Computed values

GaScSb2SeTe5 (Pm)
functional: PBE+SOC
remark: doubtful: it includes the strain energy of another functional's geometry
formation energy per atom: -0.43 eV/atom

KRb2AsCl3F3 (Fmm2, #42)
functional: SCAN
remark: doubtful: it includes the strain energy of another functional's geometry
formation energy per atom: -2.19 eV/atom

rhombohedral PdPtSTe (R3m)
functional: rev-vdW-DF2
formation energy per atom: -0.25 eV/atom

tetragonal NbV<sub>5</sub>Sn<sub>2</sub> (P-4m2)
functional: AM05
formation energy per atom: -0.11 eV/atom

tetragonal NiCuAl<sub>2</sub> (P4/mmm)
functional: DFT-PBEsol
remark: doubtful: it includes the strain energy of another functional's geometry
formation energy per atom: -0.46 eV/atom

alpha-quartz GeO2 (P3221)
functional: PBE+D3(BJ)
remark: doubtful: it includes the strain energy of another functional's geometry
formation energy per atom: -1.65 eV/atom
experiment: formation enthalpy = -552.3 kJ/mol, or -1.908 eV/atom (hexagonal, 298 K)

Ti2CN (Cmmm)
functional: DFT-PBEsol
formation energy per atom: -1.44 eV/atom

rhombohedral GaSc<sub>2</sub>InO<sub>6</sub> (R3)
functional: MACE-MPA-0 (machine-learned potential)
formation energy per atom: -2.73 eV/atom

CdZnO2 (Cmmm)
functional: DFT-PBEsol
formation energy per atom: -1.22 eV/atom

Li2BaMgP2O8 (P-3)
functional: DFT-PBEsol
formation energy per atom: -2.73 eV/atom

AuCuSb2 (P-3m1)
functional: DFT-PBEsol
formation energy per atom: -0.04 eV/atom

tetragonal BaZn<sub>2</sub>As<sub>2</sub>
functional: PET-MAD-S 1.6 (machine-learned potential)
formation energy per atom: -0.83 eV/atom

cubic Ag<sub>8</sub>SO<sub>3</sub> (F-43m)
functional: SevenNet-l3i5 (machine-learned potential)
formation energy per atom: -0.03 eV/atom

Al3InAs4 (P-43m)
functional: DFT-PBEsol
formation energy per atom: -0.37 eV/atom

InGa5N6 (Cm)
functional: PET-MAD-S 1.6 (machine-learned potential)
formation energy per atom: -0.55 eV/atom

tetragonal ordered KBr<sub>0.5</sub>I<sub>0.5</sub> (P4/mmm)
functional: DFT-r2SCAN
remark: doubtful: it includes the strain energy of another functional's geometry
formation energy per atom: -1.88 eV/atom

tetragonal lithium tetraselenophosphate (Li<sub>3</sub>PSe<sub>4</sub>) (I-42m)
functional: PBE+D3(BJ)
formation energy per atom: -0.74 eV/atom

trigonal ordered HfSe<sub>1.5</sub>S<sub>0.5</sub> (P-3m1)
functional: LAK
remark: doubtful: it includes the strain energy of another functional's geometry
formation energy per atom: -1.54 eV/atom

Zr4PtPd3Si3Ge (Pm)
functional: DFT-PBE
formation energy per atom: -1.02 eV/atom

SnGeO4 (I-4m2)
functional: AM05
remark: doubtful: it includes the strain energy of another functional's geometry
formation energy per atom: -1.41 eV/atom

trigonal Ba<sub>2</sub>SrHfTi<sub>2</sub>O<sub>9</sub> (P3m1)
functional: SevenNet-l3i5 (machine-learned potential)
formation energy per atom: -3.19 eV/atom

Mg3ZnS3Te (Amm2)
functional: DFT-PBE
formation energy per atom: -1.12 eV/atom

NaBiO3 (R-3c)
functional: SevenNet-l3i5+D3(BJ) (machine-learned potential)
formation energy per atom: -1.19 eV/atom

rhombohedral ordered Ga<sub>0.5</sub>Al<sub>0.5</sub>P (R3m)
functional: DFT-PBEsol
formation energy per atom: -0.49 eV/atom